Simulation summary

Within PBE+D3(BJ), a Ge_Sb center (site 5 of 5) in BiSb₅Te₆ [No. 156] (dopant: Ge, 20%) is found to have a lattice parameter a of 4.250 angstrom, a c-axis length of 23.52 angstrom, an average distance from the impurity site to the 3 nearest atoms of 2.742 angstrom and a relative change in volume per atom of -2.331 %.

The (001) surface of In2PAs [P213] (7.4 Å film) was studied in hybrid DFT (HSE06) (remark: doubtful: the cells may differ in a second way, such as a distortion that only some of them made, so their differences needn't come from the stated change), where its electron affinity equals 3.70 eV.

Within DFT-PBE, a neutral Sn_Si center (site 6 of 6) in Sn₂Si₃ [No. 8] (calculated in a cell of 30 atoms) is found to have a density of states within about 0.4 eV of the Fermi energy of 0.128 states/eV per atom.

The (100) surface of LiInO2 [I41/amd] (6.5 Å film) was studied in MACE-MPA-0 (machine-learned potential), where its surface energy equals 0.72 J/m^2.

A nanosheet of SnGeO₄ was studied in PW91, where its electron affinity equals 5.53 eV.

A (10-10)-oriented surface of zirconium(III) nitride (ZrN) [No. 194] (thickness t = 8.3 Å) was studied in PET-MAD-S 1.6 (machine-learned potential), where its surface energy equals 2.26 J/m^2.

A P_C center in 2H-carborundum (1-in-18 replacement) was studied in DFT-PBE (remark: doubtful: it includes the strain energy of another functional's geometry), where its energy of substitution equals 3.06 eV.

Mo₃NbSe₈ [No. 25] was studied in PBE+D3(BJ), where its V/N equals 20.0 Å³/atom.